Calculated properties

rev-vdW-DF2//r2SCAN+rVV10 predicts that the reaction [C3H7O]* + Hf(NMe2)4 → NMe2* + [C3H7O]Hf(NMe2)3 (Hf(NMe2)4 = tetrakis(dimethylamido)hafnium) at a full inhibitor layer of isopropanol (bound by iPrOH + OH* → C3H7O* + H2O; 5.0 per nm²) on amorphous HfO2 with 6.7 OH per nm² (1.19 nm² cell) (remark: not checked against measurements; one patch of a glass that a learned potential made) has a reaction energy to the adsorbed products, relative to the separated reactants of -0.03 eV. transition-state theory on r2SCAN+rVV10 predicts that the reaction Ru(tmm)(CO)3 → C7H5O3Ru* + H* (by C-H scission; Ru(tmm)(CO)3 = tricarbonyl(trimethylenemethane)ruthenium) at a full inhibitor layer of 1-octanethiol (bound by OctSH → C8H17S* + ½ H2; 5.7 per nm²), less one molecule per cell, on bare Ru(0001) (1.57 nm² cell, gas at 10 Pa) (remark: not checked against measurements; a higher saddle may lie on the way; from a constrained structure, not a true saddle; the inhibitors move aside, over an unknown barrier; the reference layer relaxed to a lower form; the top may be a constrained point on the way into the layer; with estimated vibrations) has a log10 of the pre-exponential factor for the reaction from the adsorbed state in s⁻¹ at 250 °C of 12.1 and a log10 of the rate constant from the adsorbed state in s⁻¹ at 250 °C of -2.6. ωB97M-V//r2SCAN+rVV10 predicts that the reaction C8H18O3P* + H2O → OctPO3H2 + OH* at a full inhibitor layer of octylphosphonic acid (bound by OctPO3H2 + OH* → PC8H18O3* + H2O; 4.1 per nm²) on amorphous SiO2 film surface with an areal OH density of 4.1/nm² (slab cell with a surface area of 1.45 nm²) (remark: r2SCAN+rVV10 missed its lab check on layers' densities and losses; one patch of a glass that a learned potential made; the reference surface relaxed to a lower form; the slab has a lower form) has a reaction energy to the adsorbed products, relative to the separated reactants of -0.30 eV, a reaction energy between isolated reactants and isolated products of 1.33 eV and a desorption energy of the gaseous by-product of 1.64 eV. r2SCAN+rVV10 predicts that the reaction O-H* + Hf(NMe2)4 → O-Hf(NMe2)3* + HNMe2 (Hf(NMe2)4 = tetrakis(dimethylamido)hafnium) at a full inhibitor layer of 3-hexyne (bound by hexyne + H* → C6H11*; 3.1 per nm²), less one molecule per cell, on TiN(111) with a full monolayer of O at the next-layer N lattice sites and 1/3 ML H bonded to O (slab cell with a surface area of 1.62 nm²) (remark: not checked against measurements; other bonds change too) has a reaction energy to the adsorbed products, relative to the separated reactants of 0.00 eV and a reaction energy between isolated reactants and isolated products of -1.36 eV. transition-state theory on optB88-vdW//r2SCAN+rVV10 predicts that the reaction CoCp(CO)2 → Co(C5H5)(CO)* + CO* (CoCp(CO)2 = dicarbonyl(cyclopentadienyl)cobalt) on bare Cu(111) surface (0.88 nm² surface unit cell, gas-phase pressure of 10 Pa) (remark: r2SCAN+rVV10 missed its lab check on sticking probabilities; a structure isn't fully relaxed) has an Arrhenius activation energy E_a with the adsorbed state as initial state, T = 250 °C of 0.31 eV, a log10 of the rate constant from the adsorbed state in s⁻¹ at 250 °C of 10.1, a log10 of the rate constant of the reverse reaction in s⁻¹ at 250 °C of 8.3 and a log10 of the site-normalised forward rate (s⁻¹) at 250 °C, reverse step neglected of 4.2. transition-state theory on r2SCAN+rVV10 predicts that the reaction Hf(NMe2)4 → C8H23HfN4* + H* (by C-H scission; Hf(NMe2)4 = tetrakis(dimethylamido)hafnium) at a full inhibitor layer of acetone (bound by acetone → C3H5O* + ½ H2; 4.7 per nm²) on bare W(110) surface (1.48 nm² surface unit cell, gas-phase pressure of 10 Pa) (remark: not checked against measurements; an unconfirmed saddle; with estimated vibrations) has a log10 of the pre-exponential factor for the reaction from the adsorbed state in s⁻¹ at 250 °C of 8.5 and a log10 of the rate constant from the adsorbed state in s⁻¹ at 250 °C of -8.1.